With r²SCAN+rVV10//rev-vdW-DF2, we obtain for HCOOH(ad) → CHOH(ad) + O(ad) on EtCp/Ir(211) (EtCp precoverage 1.6 × 10¹⁴ cm⁻²) (A = 1.82 nm²) (remark: the same calculation in rev-vdW-DF2 missed its lab check on clean surfaces' barriers; the clean surface's cell may differ in width) a ΔETS relative to the clean surface (gas-phase reference for both) of 0.05 eV.
With RPBE//rev-vdW-DF2, we obtain for the reaction Mo((CH3)3CN)2(N(CH3)2)2* → Mo((CH3)3CN)2(N(CH3)2)* + N(CH3)2* on Mo(321) precovered with 3.0 N(CH3)2 per nm² (A = 1.67 nm²) (remark: it binds differently on the clean surface) a ΔETS relative to the clean surface (gas-phase reference for both) of 6.79 eV.
With RPBE//rev-vdW-DF2, we obtain for the H-transfer step AlH3(N(CH3)3)* → AlH2(N(CH3)3)* + H* on Ru(0001) carrying 11.8 preadsorbed F per nm² (A = 1.02 nm²) (remark: the saddle has no imaginary mode on a rigid slab; the saddle is mainly another motion than the bond's breaking; the clean surface's value is doubtful) a ΔETS relative to the clean surface (gas-phase reference for both) of -0.17 eV.